DFT results

r2SCAN+D4 predicts that the (110) surface of Au3CuIn2 (space group P4mm) (10.0 Å film) (remark: doubtful: it includes the strain energy of another functional's geometry) has a surface energy per unit area of 0.7 J m⁻².

r²SCAN predicts that the (110) face of TiFe (space group Pm-3m) (10.3 Å thin film) (remark: doubtful) has a surface energy per unit area of 3.0 J m⁻².

PET-OMAD-S (machine-learned potential) predicts that the (100) face of LaRu2As2 (space group I4/mmm) (8.4 Å thin film) has a surface energy per unit area of 1.4 J m⁻².

LDA predicts that the (010) face of MnP-type nickel germanide (3.5 Å thin film) (remark: doubtful: it includes the strain energy of another functional's geometry) has a surface energy per unit area of 1.6 J m⁻².

MACE-MPA-0 (machine-learned potential) predicts that the (11-20) surface of InAlN2 (space group P3m1) (6.6 Å film) has a surface energy per unit area of 1.3 J m⁻².

revPBE gives the (010) face of orthorhombic platinum monogermanide (3.7 Å thin film) (remark: doubtful: it includes the strain energy of another functional's geometry) a surface energy per unit area of 0.5 J m⁻².

r²SCAN gives the (100) face of rutile (titanium dioxide) (11.5 Å thin film) (remark: doubtful: it includes the strain energy of another functional's geometry) a surface energy per unit area of 1.0 J m⁻². Experimentally, TiO2 (rutile, P42/mnm) has a mean surface energy of 2.2 J/m² (surface enthalpy).

GGA-PBEsol predicts that the (101) surface of Ni2B (space group I4/mcm) (8.0 Å film) has a surface energy per unit area of 2.7 J m⁻².

r²SCAN gives the (001) surface of rock-salt NaBr (space group Fm-3m) (8.9 Å film) (remark: doubtful: it includes the strain energy of another functional's geometry) a surface energy per unit area of 0.2 J m⁻². Experiment gives it a surface energy of 0.178 J/m² ((001) face, extrapolated to 0 K, cleavage or contact angle).

PET-OMat-S (machine-learned potential) gives the (110) face of TiSnS4 (space group Imma) (5.1 Å thin film) a surface energy per unit area of 0.2 J m⁻².

GGA-PBE predicts that the (100) surface of CsAuBr3 perovskite (space group I4/mmm) (4.0 Å film) has a surface energy per unit area of 0.1 J m⁻².

MACE-MPA-0+D3(BJ) (machine-learned potential) predicts that the (100) face of SnSiO4 (space group P-42_1m) (8.9 Å thin film) has a surface energy per unit area of 1.3 J m⁻².